Simulation summary

| compound | space group | system | functional | result |
|---|---|---|---|---|
| ordered MgS<sub>0.5</sub>Se<sub>0.5</sub> | P-4m2 | neutral sulfur-on-selenium antisite defect (S<sub>Se</sub>), 32-atom supercell, referenced to the pure elements | PET-OMat-S+D3(BJ) (machine-learned potential) | E<sub>f</sub> -0.57 eV |
| w-aluminum nitride | - | neutral hydrogen interstitial defect (H<sub>i</sub>), periodic cell with 48 atoms | WC | total magnetic moment per cell 1 μ_B; maximum site-projected spin moment 0.184 μ_B |
| ordered Ta<sub>1.5</sub>Nb<sub>1.5</sub>CN<sub>2</sub> | Cm | - | PBE | calculated band gap 0.00 eV |
| ordered Al<sub>0.5</sub>Ga<sub>0.5</sub>P<sub>0.75</sub>As<sub>0.25</sub> | Cm | - | GFN1-xTB (tight binding) | ΔH<sub>mix</sub> relative to Ga<sub>4</sub>P<sub>3</sub>As (Cm) and Al<sub>4</sub>P<sub>3</sub>As (Cm) -41.63 meV per atom |
| CsRbTl2Cl6 | F-43m | - | PET-OMat-S (machine-learned potential) | volume per atom 36.0 A^3/atom |
| MoTiSe<sub>2</sub>Te<sub>2</sub> | P3m1 | neutral tellurium-on-selenium antisite defect (Te<sub>Se</sub>) (next to 3 Mo), periodic cell with 24 atoms | r2SCAN+D3(BJ) | density of electronic states g(E) within roughly 0.4 eV on either side of the Fermi level 0.326 states/eV per atom |
| ordered AlP<sub>0.5</sub>As<sub>0.5</sub> | R3m | (11-20) surface, d<sub>slab</sub> = 9.9 Å | PBE | electron affinity χ 4.58 eV |
| ordered In<sub>0.5</sub>Ga<sub>0.5</sub>Se<sub>0.5</sub>Te<sub>0.5</sub> | R3m | iodine at the tellurium position (I<sub>Te</sub>), (0001) biaxial strain ε<sub>∥</sub> = -1.5% (ordered-cell indexing), 14.3% I | PBE+D3(BJ) | lattice constant a 3.999 Å; unit-cell parameter c 25.09 Å; average nearest-neighbor distance at the 3-coordinate dopant site 2.829 Å; change in cell volume per atom 0.179 % |